r²SCAN gives cubic Th2Rh6H (space group Fm-3m) a bulk modulus of 187 GPa.
r²SCAN gives orthorhombic La3Mg2Pd3In (space group Amm2) a bulk modulus of 68 GPa.
B3LYP predicts that Zn16CO15 (space group Cm) has an energy of formation of -1.42 eV/atom.
HSE gives rhombohedral Bi2SnTe4 (space group R-3m) a band gap of a free layer in HSE06 of 1.11 eV.
r²SCAN predicts that the (10-12) surface of hexagonal ZrBeSi (space group P6_3/mmc) has a surface energy of 2.07 J/m2.
r²SCAN gives rhombohedral Hf3Al4C6 (space group R-3m) an energy of formation of -0.62 eV/atom.
r²SCAN predicts that the (010) surface of BiSc12Al11N24 (space group Pm) has a surface energy of 1.32 J/m2.
r²SCAN predicts that tetragonal FeNiPt2 (space group P4/mmm) has a density of 15.50 g/cm³, an energy above competing phases of -25 meV/atom, a cohesive energy of 5.46 eV/atom and a states at Fermi level of 0.54 per eV per atom. When it is measured, the density is 15.39 g/cm³ (ferronickelplatinum, calculated from X-ray cell).
GGA-PBEsol predicts that hexagonal ScZr (space group P-6m2) has a volume of 22.8 Å³/atom.
RPBE predicts that the (001) surface of monoclinic Zr2CoGe2 (space group C2/m) (slab: large) has an adsorption energy of CO by RPBE of -1.842 eV.
r2SCAN+U predicts that orthorhombic lithium manganese dioxide has a net moment of 0.00 μB/atom.
r²SCAN gives rhombohedral magnesium hafnate (space group R3c) a shear modulus of 98 GPa and a Young's modulus of 247 GPa.
RPA, on RPBE's structures gives the (111) surface of L12 ZrIr3 (space group Pm-3m) an adsorption energy of CO in the RPA of -1.86 eV.
r2SCAN+rVV10 predicts that the (312) surface of Cu2ZnIn2S5 (space group Cm) has a surface energy of 0.67 J/m2.
r²SCAN gives hexagonal Zr4CdC3 (space group P6_3/mmc) a density of 6.76 g/cm³, an energy above competing phases of 8 meV/atom, a cohesive energy of 6.67 eV/atom and a states at Fermi level of 0.25 per eV per atom.
r2SCAN with independent particles and HSE06's gap, at 589 nm gives orthorhombic Hf2TiO6 (space group Pbcn) (gap: HSE06, wavelength: 589, thickness: 500) a refractive index at 589 nm, if that lies below the direct gap of 2.18 and a birefringence at 589 nm, if that lies below the direct gap of 0.088.